Computed values

According to r²SCAN, Ca2Au3In4Ge2 (Cmmm) has a ρλ figure of merit along the worst transport axis of 28.4 ×10⁻¹⁶ Ω m².
At the r²SCAN level, AgIr2Y3 (#123) shows a ρλ figure of merit along the worst transport axis of 15.9 ×10⁻¹⁶ Ω m².
According to r²SCAN, Zn3Ni12Hf (#123) has a ρλ figure of merit along the worst transport axis of 30.0 ×10⁻¹⁶ Ω m² and a spin polarization of the current of 11 %.
At the r²SCAN level, Rh7Sr2P6 (#113) shows a ρλ figure of merit along the worst transport axis of 61.1 ×10⁻¹⁶ Ω m².
At the r2SCAN+rVV10 level, Ba2Pd4AgBi3 (P-4m2) shows a ρλ figure of merit along the worst transport axis of 42.8 ×10⁻¹⁶ Ω m².
At the r²SCAN level, Ca3Au4Al2 (C2/m) shows a ρλ figure of merit along the worst transport axis of 26.7 ×10⁻¹⁶ Ω m².
At the r²SCAN level, In4Ni15Si (#123) shows a ρλ figure of merit along the worst transport axis of 19.3 ×10⁻¹⁶ Ω m² and a spin polarization of the current of 27 %.
According to r²SCAN, BiPtCa4 (#15) has a ρλ figure of merit along the worst transport axis of 42.0 ×10⁻¹⁶ Ω m².